First-principles data

r2SCAN run on LiCuGa2Se2S2 (C2, #5) finished: mean electron mass = 0.20 electron masses
MS0 run on Fr4AgBr3 (Cmmm) finished: mean electron mass = 0.54 electron masses
r2SCAN run on Ba2CdAl2O6 (C2/m, #12) finished: mean electron mass = 0.37 electron masses
MS2 run on RbAgSb2S4 (C2) finished: mean electron mass = 0.42 electron masses